First-principles data

* all-amorphous HfO2-on-InGaZn4O7 stack, added N atom (bonded to 1 Ga at 1.87 Å, 2 Zn at 1.97 to 2.04 Å and 1 Hf at 2.08 Å; 0.9 Å into the amorphous InGaZn4O7 from the interface) at an O vacancy with added N (charge -1; 0.9 Å into the amorphous InGaZn4O7 from the interface) in a stack: HSE06 hybrid DFT (remark: one small model of the interface) intrinsic-atomic-orbital (IAO) charge of N (ground state) -1.27 e
* epitaxial Al0.25Ga0.75N constrained to the in-plane lattice of its GaN(0001) substrate, N atom (bonded to 4 Ga at 1.88 to 1.98 Å; 3.2 Å from the defect's centre; 1.6 Å into the GaN from the interface at the Ga face (0001) of GaN) at an N vacancy with added F (charge +2; 1.6 Å into the GaN from the interface at the Ga face (0001) of GaN) in a stack: HSE06 hybrid DFT (remark: one small model of the interface; the alloy is an ordered stand-in) intrinsic-atomic-orbital (IAO) charge of N (ground state) -0.85 e
* Si3N4 on the polar faces of Al0.25Ga0.75N, N atom (bonded to 2 Si at 1.73 to 1.74 Å and 1 Ga at 1.88 Å; 2.9 Å from the defect's centre; 1.1 Å into the amorphous Si3N4 from the interface at the metal face (0001) of Al0.25Ga0.75N) at an N dangling bond (backed by two Si and one Ga) (charge -1; 1.3 Å into the amorphous Si3N4 from the interface at the metal face (0001) of Al0.25Ga0.75N) in a stack: HSE06 hybrid DFT (remark: one small model of the interface) intrinsic-atomic-orbital (IAO) charge of N (ground state) -1.07 e
* SiO2 on the polar faces of GaN, N atom (bonded to 4 Ga at 1.91 to 1.99 Å; 2.1 Å from the defect's centre; 1.5 Å into the GaN from the interface at the Ga face (0001) of GaN) at a Ga dangling bond (backed by three N) with added O (charge -1; 0.2 Å into the GaN from the interface at the Ga face (0001) of GaN) in a stack: HSE06 hybrid DFT (remark: one small model of the interface) intrinsic-atomic-orbital (IAO) charge of N (ground state) -0.88 e